First-principles data

At the r²SCAN level, β-CuB₄O₇ (at 300 K) shows a lattice thermal conductivity (a) of 26 W/(m K), a lattice thermal conductivity (b) of 28 W/(m K) and a lattice thermal conductivity (c) of 36 W/(m K).

According to r²SCAN+rVV10 and HSE06, orthorhombic CuGeO₃ in Pmma, no. 51 has an electronic permittivity of 3.49, an ionic permittivity of 3.34, a refractive index of 1.87, a birefringence of 0.148, a reflectance below the gap of 0.092 and an electronic polarisability of 6.33 Å³ per formula unit. As measured, CuGeO3 (Pmma) has an electronic permittivity of 3.5 (along x).